PBEsol gives RbYRuH6 [F-43m] a heat of formation of -0.36 eV per atom.
optB86b-vdW gives TaW2N3 [P4/mmm] a heat of formation of -0.69 eV per atom.
PET-OMAD-S (machine-learned potential) gives Au2Al2SSe3 [C2] a heat of formation of -0.49 eV per atom.
vdW-DF2 gives MoIrGeSi [P4mm] (remark: doubtful: it includes the strain energy of another functional's geometry) a heat of formation of 0.28 eV per atom.
r2SCAN gives PtPdNi2Si2 [P4mm] a heat of formation of -0.66 eV per atom.
r2SCAN+SOC gives Ag3BiTe4 [I-42m] a heat of formation of -0.04 eV per atom.
r2SCAN+rVV10 gives MgCd5ZnTe7 [R3m] a heat of formation of -0.58 eV per atom.
SG4 gives KGeAs [R3m] a heat of formation of -0.27 eV per atom.
r2SCAN predicts that ordered Ba0.5Sr0.5Zn [P4/mmm] has a heat of formation of -0.16 eV per atom.
r2SCAN gives BaBi2S6 [P-31m] a heat of formation of -0.44 eV per atom.
LDA predicts that ordered Cs0.2K0.8H [C2/m] (remark: doubtful: it includes the strain energy of another functional's geometry) has a heat of formation of -0.29 eV per atom.
rev-vdW-DF2 predicts that Ca3BN3 [P4/mmm] has a heat of formation of -1.27 eV per atom.